Calculations on Ta3SbO10 (space group Pm, #6) with PBE yield a mean distance from the Sb site to its 6 nearest neighbours of 2.002 Å.
Calculations on Sr2InSbN4 (space group C2/m, #12) with PBE yield a mean distance from the Sb site to its 6 nearest neighbours of 2.260 Å.
With PBE, we obtain for Na2LiSb3S6 (space group P2/m, #10) a mean distance from the Sb site to its 6 nearest neighbours of 2.770 Å.
With r2SCAN, we obtain for ordered Ta0.5Nb0.5Sb (space group Cm, #8) a mean distance from the Sb site to its 6 nearest neighbours of 2.803 Å.
Calculations on Sb2PAsS6 (space group Cm, #8) with PBE+D3(BJ) yield a mean distance from the Sb site to its 6 nearest neighbours of 2.763 Å.
With PBE+D3(BJ), we obtain for AgH4SbO4 (space group P2/m, #10) a mean distance from the Sb site to its 6 nearest neighbours of 2.322 Å.
Calculations on ordered Sb2S1.5Se1.5 (space group P2/m, #10) with r²SCAN+D3(BJ) yield a mean distance from the Sb site to its 6 nearest neighbours of 2.829 Å.
Calculations on TaNb5Sb6 (space group Cm) with r2SCAN yield a mean distance from the Sb site to its 6 nearest neighbours of 2.805 Å.
Calculations on ordered Sb2S1.5Te1.5 (space group P2/m, #10) with PBE+D3(BJ) yield a mean distance from the Sb site to its 6 nearest neighbours of 2.929 Å.
With PBE, we obtain for Ge2Sb2Te5 (space group Cm) a mean distance from the Sb site to its 6 nearest neighbours of 3.097 Å.
Calculations on Al2TaSbO8 (space group P2, #3) with r2SCAN yield a mean distance from the Sb site to its 6 nearest neighbours of 1.994 Å.
With PBEsol, we obtain for AlSbP2Cl2 (space group P2/m, #10) a mean distance from the Sb site to its 6 nearest neighbours of 2.823 Å.
With PBEsol, we obtain for Ag2BiSbS4 (space group C2/m) a mean distance from the Sb site to its 6 nearest neighbours of 2.766 Å.